Simulation summary

With PBEsol on HSE06 geometries, we obtain for a Ca–Si defect pair (CaAl–SiAl) in alpha-Al2O3 (charge +1, spin 1/2, about C1 symmetry, nucleus: Ca with 6 O at 2.06 to 2.36 Å, part of the defect, 4.07 Å from the atom with the most spin) a quadrupole coupling eQVzz/h of ⁴³Ca of -4.80 MHz and a net spin on the atom (in its Voronoi cell) of 0.017 electrons.